First-principles data

Within DFT (r2SCAN), BaVO$_{2}$(AsO$_{4}$) (space group P2$_{1}$/c, no. 14) (at a temperature of 600 K) is found to have a median MFP of heat-carrying phonons of 6.9 nm, a median group speed of heat-conducting phonon modes of 2.3 km/s and a median lifetime of heat-carrying phonons of 3.1 ps.
KNd2CuS4 (space group Cmcm) (at 600 K) was studied in DFT (r2SCAN), where its phononic part of the thermal conductivity equals 1.0 W/m·K, its isotopically pure lattice thermal conductivity equals 1.0 W/m·K, its lattice thermal conductivity at a grain size of 100 nm equals 0.87 W/m·K, its lattice contribution to the thermal diffusivity equals 0.63 mm²/s, its C$_{V}$ per unit volume equals 1.65 MJ/(m³ K) and its specific-heat-weighted anharmonic phonon linewidth in percent of frequency equals 7.4.
LiNbO3-type ZnTiO3 (space group R3c) was studied in DFT (r2SCAN), where its highest electromechanical coupling k² in the thickness-shear mode equals 18.6 %, its maximum e$_{31}$,f equals 3.00 C/m2 and its energy-harvesting figure of merit FOM_max equals 24.0 GPa.
Within DFT (r2SCAN), V$_{3}$S$_{5}$ (space group P-1, no. 2) (remark: has imaginary modes; without LO-TO splitting) is found to have a highest phonon wavenumber at q = 0 (without LO–TO splitting) of 401 cm-1.
Within DFT (r2SCAN), SrMg$_{2}$FeH$_{8}$ (space group P-3m1, no. 164) is found to have an rms displacement of Sr along c at 298 K of 0.083 angstrom, a u$_{rms}$ of Sr perpendicular to c at 298 K of 0.098 angstrom, an rms displacement of Mg along c at 298 K of 0.091 angstrom, a u$_{rms}$ of Mg perpendicular to c at 298 K of 0.087 angstrom, an rms displacement of Fe along c at 298 K of 0.078 angstrom and a u$_{rms}$ of Fe perpendicular to c at 298 K of 0.064 angstrom.
Within DFT (r2SCAN), LiNdTi$_{2}$O$_{6}$ (space group Pmc2$_{1}$, no. 26) (at a temperature of 600 K) is found to have a median MFP of heat-carrying phonons of 16 nm, a median group speed of heat-conducting phonon modes of 3.6 km/s and a median lifetime of heat-carrying phonons of 3.5 ps.
SrGeWO$_{6}$ (space group P312, no. 149) (at a temperature of 600 K) was studied in DFT (r2SCAN), where its frequency at 50% cumulative lattice thermal conductivity equals 51 cm-1 and its frequency at 90% cumulative lattice thermal conductivity equals 151 cm-1.
Within HSE06 with spin–orbit coupling, n-type carriers in Ag$_{2}$HgSiS$_{4}$ (space group I-42m, no. 121) is found to have a peak thermoelectric power factor per relaxation time at 300 K of 1.9 ×10¹⁰ W/(m K² s), a peak thermoelectric power factor per relaxation time at 600 K of 6.4 ×10¹⁰ W/(m K² s) and a peak thermoelectric power factor per relaxation time at 900 K of 16 ×10¹⁰ W/(m K² s).
N-type carriers in Ba$_{2}$YInO$_{5}$ (space group Cmc2$_{1}$, no. 36) was studied in HSE06 with spin–orbit coupling, where its S at carrier concentration 1e+18 cm⁻³ and T = 900 K equals -522 uV/K, its S at carrier concentration 1e+19 cm⁻³ and T = 900 K equals -326 uV/K and its S at carrier concentration 1e+20 cm⁻³ and T = 900 K equals -148 uV/K.
Within DFT (r2SCAN), EuZnSbF (space group P4/nmm, no. 129) (at a temperature of 300 K) is found to have a κ$_{lat}$ (a axis) of 2.7 W/m·K, a lattice thermal conductivity along [010] of 2.7 W/m·K and a κ$_{L}$ along c of 2.1 W/m·K.
Holes in BaSrInNbO6 (space group F-43m) was studied in r²SCAN with spin–orbit coupling, where its peak thermoelectric power factor per relaxation time at 300 K equals 35 ×10¹⁰ W/(m K² s), its peak thermoelectric power factor per relaxation time at 600 K equals 63 ×10¹⁰ W/(m K² s) and its peak thermoelectric power factor per relaxation time at 900 K equals 77 ×10¹⁰ W/(m K² s).
Within DFT (r2SCAN), K$_{4}$Be$_{3}$O$_{5}$ (space group C2/c, no. 15) (at a temperature of 300 K) is found to have a 100 × F$_{cubic}$/F$_{harmonic}$ at classical thermal displacements of 17, a four-phonon scattering as a percentage of all scattering of heat-carrying phonons of 17 and a percentage of lattice thermal conductivity from wave-like tunnelling of 28.
Within DFT (r2SCAN), Pd2O2F3 (space group C2/c) is found to have a root-mean-square displacement of Pd along one axis at 0 K of 0.031 angstrom, a root-mean-square displacement of O along one axis at 0 K of 0.053 angstrom and a root-mean-square displacement of F along one axis at 0 K of 0.060 angstrom.
Zn$_{2}$Ge$_{2}$As$_{3}$P (space group C2, no. 5) was studied in HSE06 with spin–orbit coupling, where its carrier concentration n = p in the undoped material at 900 K equals 1e+16 cm⁻³.
Within DFT (r2SCAN), YAlO$_{3}$ (space group Imma, no. 74) is found to have a band center of the strongest IR absorption of 421 cm-1, a maximum IR mode intensity of 744 km/mol, an infrared intensity sum of 4337 km/mol and a highest polar LO phonon frequency of 803 cm-1.
N-type carriers in X1-Y$_{2}$SiO$_{5}$ was studied in r²SCAN with spin–orbit coupling, where its peak thermoelectric power factor per relaxation time at 300 K equals 4.2 ×10¹⁰ W/(m K² s), its peak thermoelectric power factor per relaxation time at 600 K equals 10 ×10¹⁰ W/(m K² s) and its peak thermoelectric power factor per relaxation time at 900 K equals 15 ×10¹⁰ W/(m K² s).
Within DFT (r2SCAN), DyCuCd (space group P-62m, no. 189) (remark: without LO-TO splitting) is found to have a highest phonon wavenumber at q = 0 (without LO–TO splitting) of 184 cm-1.
Within r²SCAN with spin–orbit coupling, Rb$_{2}$SiAs$_{2}$ (space group Ibam, no. 72) is found to have an undoped Seebeck coefficient at 900 K of -116 uV/K.
MnGaTeO$_{6}$ (space group C2/c, no. 15) (at a temperature of 300 K) was studied in r²SCAN+U, where its phononic part of the thermal conductivity equals 8.2 W/m·K, its isotopically pure lattice thermal conductivity equals 8.3 W/m·K, its lattice thermal conductivity at a grain size of 100 nm equals 5.6 W/m·K, its lattice contribution to the thermal diffusivity equals 2.9 mm²/s, its C$_{V}$ per unit volume equals 2.83 MJ/(m³ K) and its specific-heat-weighted anharmonic phonon linewidth in percent of frequency equals 1.4.
Within DFT (r2SCAN), NaLa(CO3)2 (space group Pmc21) is found to have a stiffness coefficient c$_{11}$ of 169 GPa, a stiffness coefficient c$_{12}$ of 29.2 GPa, a stiffness coefficient c$_{13}$ of 59.1 GPa, a stiffness coefficient c$_{22}$ of 131 GPa, a stiffness coefficient c$_{23}$ of 55.4 GPa and a stiffness coefficient c$_{33}$ of 105 GPa.
Within r²SCAN with spin–orbit coupling, n-type carriers in InGa$_{2}$N$_{3}$ (space group Cc, no. 9) is found to have a S at carrier concentration 1e+18 cm⁻³ and T = 300 K of -226 uV/K, a S at carrier concentration 1e+19 cm⁻³ and T = 300 K of -79 uV/K and a S at carrier concentration 1e+20 cm⁻³ and T = 300 K of -23 uV/K.
Within DFT (r2SCAN), Sr$_{4}$PtO$_{6}$ (space group R-3c, no. 167) is found to have a root-mean-square displacement of Sr along one axis at 0 K of 0.039 angstrom, a root-mean-square displacement of Pt along one axis at 0 K of 0.026 angstrom and a root-mean-square displacement of O along one axis at 0 K of 0.057 angstrom.
Within r²SCAN+rVV10, Cu2As2Se5 (space group C2/m) is found to have a phonon cut-off frequency ν$_{max}$ of 282 cm-1, an average phonon frequency ⟨ω⟩ of 137 cm-1, a Debye temperature Θ$_{D}$ based on the mean phonon frequency ⟨ω⟩ of 262 K, a maximum phonon gap width Δω$_{max}$ of 26 cm-1, an E$_{ZPE}$ of 25.4 meV/atom and a specific isochoric heat capacity c$_{v}$ at T = 298 K of 0.319 J/g·K.
Within r²SCAN+rVV10, K$_{2}$NaGaP$_{2}$ (space group Ibam, no. 72) (at a temperature of 300 K) is found to have a cutoff frequency for 50% of the phonon heat transport in 100 nm grains of 60 cm-1 and a cutoff frequency for 90% of the phonon heat transport in 100 nm grains of 148 cm-1.
Co3Al3Si4 (space group Im-3m) was studied in DFT (r2SCAN), where its electron-phonon coupling parameter λ$_{ep}$ equals 0.31, its percentage of the electron-phonon coupling constant λ from the three lowest branches equals 22 %, its T$_{c}$ equals 0.00 K, its T$_{c}$^aniso equals 0.00 K, its electronic heat capacity coefficient renormalised by electron-phonon coupling equals 7.5 mJ/(K² mol of formula units) and its spin-summed Fermi-level DOS equals 0.24 per eV per atom.
triclinic CoMoO₃(SeO₃)·H₂O (space group #2) was studied in r²SCAN+U, where its root-mean-square displacement of Co along one axis at 298 K equals 0.091 angstrom, its root-mean-square displacement of Mo along one axis at 298 K equals 0.074 angstrom, its root-mean-square displacement of H along one axis at 298 K equals 0.169 angstrom, its root-mean-square displacement of Se along one axis at 298 K equals 0.086 angstrom and its root-mean-square displacement of O along one axis at 298 K equals 0.116 angstrom.
Within DFT (r2SCAN), stannite-type Cu$_{2}$MnSnS$_{4}$ (remark: without LO-TO splitting) is found to have a highest phonon wavenumber at q = 0 (without LO–TO splitting) of 341 cm-1.
NiAs-type PtSn (space group P63/mmc) was studied in DFT (r2SCAN), where its rms displacement of Pt along c at 298 K equals 0.062 angstrom, its u$_{rms}$ of Pt perpendicular to c at 298 K equals 0.090 angstrom, its rms displacement of Sn along c at 298 K equals 0.086 angstrom and its u$_{rms}$ of Sn perpendicular to c at 298 K equals 0.078 angstrom.
Within r²SCAN with spin–orbit coupling, CsAu(NH$_{3}$) (space group C2/c, no. 15) (remark: The undoped crystal's own electrons and holes change the coefficient by 10 μV/K or more up to 10¹⁸ per cm³ at 900 K, and the second set's often at heavier doping and lower temperature too. Those values hang on the gap, and on giving electrons and holes the same relaxation time. r2SCAN usually makes a gap too narrow. HSE06 gives these bands a gap of 1.08 eV) is found to have an undoped Seebeck coefficient along the best-conducting direction at 600 K of 170 uV/K, an undoped Seebeck coefficient along the best-conducting direction at 900 K of 77 uV/K, a 600 K undoped thermopower along the axis of second-highest σ of -127 uV/K, a 900 K undoped thermopower along the axis of second-highest σ of -152 uV/K, an intrinsic S at T = 600 K along the principal axis with the smallest σ of -1005 uV/K and an intrinsic S at T = 900 K along the principal axis with the smallest σ of -642 uV/K.
Within r²SCAN+rVV10, 2H-MoSe$_{2}$ (space group P6$_{3}$/mmc, no. 194) (at a temperature of 600 K) is found to have a median v$_{g}$ of heat-carrying phonons along the κ$_{max}$ direction of 2.6 km/s and a median lifetime of heat-carrying phonons along the direction of highest thermal conductivity of 14 ps.
Within DFT (r2SCAN), Cu$_{2}$ZnSiSe$_{2}$S$_{2}$ (space group C2, no. 5) is found to have a band center of the strongest IR absorption of 479 cm-1, a maximum IR mode intensity of 514 km/mol, an infrared intensity sum of 1937 km/mol and a highest polar LO phonon frequency of 502 cm-1.
Within HSE06 with spin–orbit coupling, mobile holes (h⁺) in ZrOTe (space group P4/nmm, no. 129) is found to have a peak thermoelectric power factor per relaxation time at 300 K of 12 ×10¹⁰ W/(m K² s), a peak thermoelectric power factor per relaxation time at 600 K of 42 ×10¹⁰ W/(m K² s) and a peak thermoelectric power factor per relaxation time at 900 K of 78 ×10¹⁰ W/(m K² s).